DFT results

We ran ωB97M-V//r²SCAN+rVV10 on the reaction O-H* + MoO2Cl2 → O-MoO2Cl* + HCl at a full inhibitor layer of HCOOH (bound by HCOOH + OH* → CHO2* + H2O; 4.1 per nm²), less one molecule per cell, on amorphous SiO2 with 4.1 OH per nm² (1.45 nm² cell) (remark: not checked against measurements; one patch of a glass that a learned potential made; the slab has a lower form) and found that its energy of the transition state with respect to the separated reactants is 0.27 eV, its activation barrier from the adsorbed state is 1.34 eV, its energy of the adsorbed products relative to the separated reactants is -0.25 eV and its E(separated products) − E(separated reactants) is 0.14 eV.